Simulation summary

bare W(110) surface, AlCl3 adsorbed on a full inhibitor layer of butanethiol (bound by BuSH → C4H9* + S* + ½ H2; 2.7 per nm²), 1.48 nm² supercell; transition-state theory on r²SCAN+rVV10 (remark: not checked against measurements; the inhibitors move aside, over an unknown barrier; with estimated vibrations); Arrhenius activation energy of molecular desorption (250 °C): 1.75 eV; log10 of the prefactor of molecular desorption in s⁻¹ (250 °C): 16.7; log10 of the rate constant of molecular desorption in s⁻¹ (150 °C): -4.1; log10 of the rate constant of molecular desorption in s⁻¹ (250 °C): -0.1; log10 of the rate constant of molecular desorption in s⁻¹ (350 °C): 2.6